* ordered HgIn2Se0.5S3.5 (space group R3m): r²SCAN total magnetic moment per atom 0.00 μB/atom
* LiSmHoAl (space group F-43m): PBEsol, Reuss's bound at 300 K PBEsol Reuss bulk modulus KR at 300 K 48 GPa